At the MACE-MPA-0 (machine-learned potential) level, a HfZrCN(11-20) slab (space group #160) (6.5 Å film) shows a surface energy σ of 2.79 J m-2.
According to DFT (r2SCAN), a MoCrAl(110) slab (space group #107) (6.6 Å film) (remark: doubtful: it includes the strain energy of another functional's geometry) has a surface energy σ of 2.35 J m-2.
According to MACE-MPA-0+D3(BJ) (machine-learned potential), an ordered Hf0.5Ti0.5O2(100) slab (space group #5) (4.9 Å film) has a surface energy σ of 0.97 J m-2.
According to DFT-PBEsol, a ZrGeTe(100) slab (space group #129) (7.7 Å film) (remark: doubtful: it includes the strain energy of another functional's geometry) has a surface energy σ of 1.32 J m-2.
At the DFT (LDA) level, an In3Al3P3Sb2As(10-10) slab (space group #157) (6.3 Å film) (remark: doubtful: it includes the strain energy of another functional's geometry) shows a surface energy σ of 0.59 J m-2.
According to PBE+rVV10L, a NiAs-type titanium monosulphide(10-10) slab (8.5 Å film) (remark: doubtful: it includes the strain energy of another functional's geometry) has a surface energy σ of 1.37 J m-2.
At the DFT (LDA) level, a BeFeCoSi(110) slab (space group #216) (7.5 Å film) (remark: doubtful: it includes the strain energy of another functional's geometry) shows a surface energy σ of 3.09 J m-2.
According to DFT-PBE, the (100) surface of ZrTiGe2Si2 (space group C2) (8.8 Å film) has a surface energy σ of 1.41 J m-2.